{"formula": "pseudomorphic Rh on bare cubic TaN(100)", "xc": "r2SCAN+rVV10", "remark": "this method missed its lab check on wetting; includes a change of the substrate itself; a form with a torn or sheared substrate is lower; a soft, vacancy-free slab, unlike the real crystal; the slab's layers can slide, which moves energies by 0.2 eV", "energy per atom to add monolayer 3 from the unstrained bulk metal [eV]": 0.09}